{"compound": "aqueous-phase Si-H oxidation of Si(OH)3-H by H2O2 with HCl", "system": "3 additional explicit water molecules, 1 M preassociated etchant, stepwise oxidation", "method": "LC-ωPBE-D3(BJ)/SMD//B3LYP-D4", "remark": "this method missed its lab check; the change with temperature is unreliable", "log10 of the per-bond transition state theory rate in s⁻¹ at 80 °C with 1 M preformed etchant complex": -7.4}
{"compound": "GeAsSe", "space_group": "Pnna", "system": "interstitial Cl, with the pure elements as reservoirs", "method": "rev-vdW-DF2 with HSE06 band edges", "remark": "a lower state may be missing; not converged with the cell's size; not checked against measurements", "midgap formation energy [eV]": 0.16, "equilibrium charge state for a mid-gap Fermi level [e]": 0.00}
{"compound": "gas-phase dissociation SbH2(NHtBu)⁺ → SbH2 + NHtBu⁺ (rearranged)", "method": "ωB97M-V//ωB97X-D3(BJ)", "remark": "not checked against measurements; the ion is at best metastable", "ΔE_diss(0 K) [eV]": -0.58}
{"compound": "cation–anion codoped Pca2₁ Hf0.5Zr0.5O2 (La on 12.5% of cation sites, F on 6.25% of anion sites)", "system": "zero stress, single Hf14Zr14La4O60F4 SQS, single domain, axis 1 ∥ long axis, axis 3 ∥ P (fluorite reference)", "method": "r2SCAN", "remark": "not checked against measurements", "piezoelectric coefficient d33 [pm/V]": -1.7, "piezoelectric coefficient d31 [pm/V]": -5.8, "piezoelectric coefficient d32 [pm/V]": -0.9, "piezoelectric coefficient d15 [pm/V]": -4.1, "piezoelectric coefficient d24 [pm/V]": 7.9, "effective d33,f of a film clamped by its substrate, along c [pm/V]": -3.65}
{"compound": "two-HF pathway for Si–N cleavage in the Si(CH3)(NH2)2-NHSiH3 model of SiCN in aqueous solution", "system": "associative reaction path, 1 M etchant as a preformed complex, 3 added explicit waters", "method": "LC-ωPBE-D3(BJ)/SMD//B3LYP-D4", "remark": "this method missed its lab check; the change with temperature is unreliable; probably overstates the barrier, as another protonated group would leave first; ωB97M-V's Si-N barriers are far below those from measured etch rates", "log10 of the per-bond transition state theory rate in s⁻¹ at 80 °C with 1 M preformed etchant complex": 5.7}
{"compound": "the reaction NH* → H* + N* on Al/Co-terminated CoAl(110) precovered with 6.6 Al(CH3) per nm²", "system": "0.91 nm² cell", "method": "optB88-vdW//rev-vdW-DF2", "remark": "not checked against measurements; an adsorbed state may be short-lived", "surface reaction energy ΔE, each adsorbate in its own cell [eV]": 0.44}
{"compound": "WN", "space_group": "Pm-3m", "system": "S trapped at a vacancy of N, S next to 4 W and 8 N, including the vacancy's formation, S taken from H2S with release of H2, removed N referred to the pure element", "method": "r2SCAN", "remark": "not checked against measurements", "solution energy without ZPE correction [eV]": 2.77, "ZPE-corrected solution energy [eV]": 2.71}
{"compound": "IrAl", "space_group": "Pm-3m", "system": "La migration by the vacancy mechanism, on Ir's site, paired with a vacancy of Ir", "method": "PBEsol on r2SCAN geometries", "remark": "not checked against measurements; an upper bound; activation energies built on it missed their lab check", "migration energy for three-dimensional diffusion [eV]": 4.03, "highest saddle-point energy for solute jumps, relative to the most stable solute–vacancy pair [eV]": 0.93}
{"compound": "AlAs", "space_group": "No. 216", "system": "[100] compression with full transverse and shear relaxation", "method": "PBEsol", "true compressive stress at 0.8% compression [GPa]": 0.55, "true compressive stress at 2% compression [GPa]": 1.33, "true compressive stress at 4% compression [GPa]": 2.55, "true compressive stress at 6% compression [GPa]": 3.60, "true compressive stress at 8% compression [GPa]": 4.47, "true compressive stress at 10% compression [GPa]": 5.20}
{"compound": "aqueous oxidation of the Ge-Si bond of Ge(OH)-Si at a corner of a ten-atom cage cut from silicon and capped with H, as on a (111) face, with Si elsewhere (a cluster model of SiGe) by HO2⁻", "system": "reactants plus 3 explicit H2O, etchant conc. 1 M, multistep oxidative route", "method": "ωB97M-V/C-PCM//B3LYP-D4", "remark": "this method missed its lab check; the change with temperature is unreliable; ωB97M-V's barriers for Ge and SiGe are far above those from measured etch rates", "log10 of the Eyring rate constant per bond (s⁻¹) at 80 °C and 1 M etchant": 7.6}
{"compound": "O-site N near the a-Al2O3/a-In3GaZn2O8 interface", "system": "6.9 Å into the amorphous In3GaZn2O8 from interface 1, at a site bonded to 1 Ga + 1 In + 2 Zn, Fermi level at the VBM of amorphous In3GaZn2O8, against N2 molecules and O2 molecules", "method": "HISS", "remark": "one site in one model; includes a wider rearrangement of the stack; not converged with the cell's size; its depth differs with its charge; not checked against measurements", "defect formation energy in charge state +4 [eV]": -4.59}
{"compound": "zinc blende AlP", "system": "Ir-on-Al substitution (Ir_Al)", "method": "r2SCAN with HSE06 band edges", "E_ZPL (electron capture, initial charge +1) [eV]": 1.14, "lattice reorganization energy λ (e⁻ capture, initial q = +1) [eV]": 0.27, "average phonon energy ⟨ħω⟩ for electron trapping at a defect of charge +1 [meV]": 37, "lower bound on the Huang–Rhys factor S for electron capture in charge state +1": 7.3, "classical CC-diagram barrier to nonradiative electron trapping by a defect of charge +1 [eV]": 0.70, "FWHM at 300 K of the luminescence from electron capture by a centre of charge +1 [eV]": 0.30}